{"formula": "greenockite (cadmium sulfide)", "case": "Au on the Cd site (AuCd)", "xc": "DFT-HSE06", "remark": "a lower state may be missing", "zero phonon line (electron capture at charge 0) [eV]": 1.31, "relaxation energy (electron capture at charge 0) [eV]": 0.38, "mean phonon energy (electron capture at charge 0) [meV]": 26, "classical barrier to nonradiative capture (electron capture at charge 0) [eV]": 0.56, "emission peak if radiative (electron capture at charge 0) [eV]": 0.93, "emission width at 300 K (electron capture at charge 0) [eV]": 0.35}
{"formula": "MgZnO2", "sg": "Pmc21", "case": "Cr on Mg's site, an ordered alloy", "xc": "DD-RSH-CAM", "remark": "this method missed its lab check on levels", "zero phonon line (electron capture at charge +2) [eV]": 3.38, "relaxation energy (electron capture at charge +2) [eV]": 1.61, "mean phonon energy (electron capture at charge +2) [meV]": 91, "lower bound on the Huang Rhys factor (electron capture at charge +2)": 17.7, "classical barrier to nonradiative capture (electron capture at charge +2) [eV]": 0.48, "emission peak if radiative (electron capture at charge +2) [eV]": 1.77}
{"formula": "luzonite Ga₀.₇₅Al₀.₂₅As", "sg": "P4̄3m, No. 215", "case": "Ti on the Al site (TiAl), alloy with ordered site occupancies", "xc": "r2SCAN with HSE06 band edges", "remark": "this method missed its lab check on levels", "zero phonon line (electron capture at charge +1) [eV]": 0.98, "relaxation energy (electron capture at charge +1) [eV]": 0.10, "emission width at 300 K (electron capture at charge +1) [eV]": 0.17}
{"formula": "ordered Hf₀.₅Zr₀.₅O₂", "sg": "Cmmm, No. 65", "case": "Ce on the Hf site (CeHf)", "xc": "r2SCAN with HSE06 band edges", "remark": "not checked against measurements", "zero phonon line (hole capture at charge -1) [eV]": 3.55, "relaxation energy (hole capture at charge -1) [eV]": 1.07, "mean phonon energy (hole capture at charge -1) [meV]": 78, "lower bound on the Huang Rhys factor (hole capture at charge -1)": 13.7, "classical barrier to nonradiative capture (hole capture at charge -1) [eV]": 1.44, "emission width at 300 K (hole capture at charge -1) [eV]": 0.71}
{"formula": "monoclinic Al₇BN₈", "sg": "Cm, No. 8", "case": "C in an interstitial position (Cᵢ), alloy with ordered site occupancies", "xc": "DFT-HSE06", "remark": "a lower state may be missing; a charge may not be stable; this method missed its lab check on levels", "zero phonon line (electron capture at charge +2) [eV]": 2.60, "relaxation energy (electron capture at charge +2) [eV]": 1.09, "mean phonon energy (electron capture at charge +2) [meV]": 143, "lower bound on the Huang Rhys factor (electron capture at charge +2)": 7.6, "classical barrier to nonradiative capture (electron capture at charge +2) [eV]": 0.53, "emission peak if radiative (electron capture at charge +2) [eV]": 1.52}
{"formula": "cubic ordered Ga₀.₂₅Al₀.₇₅P", "sg": "P4̄3m, No. 215", "case": "Ir on the Ga site (IrGa), alloy with ordered site occupancies", "xc": "r2SCAN with HSE06 band edges", "zero phonon line (electron capture at charge +1) [eV]": 1.28, "relaxation energy (electron capture at charge +1) [eV]": 0.20, "mean phonon energy (electron capture at charge +1) [meV]": 40, "lower bound on the Huang Rhys factor (electron capture at charge +1)": 5.1, "classical barrier to nonradiative capture (electron capture at charge +1) [eV]": 1.45, "emission width at 300 K (electron capture at charge +1) [eV]": 0.26}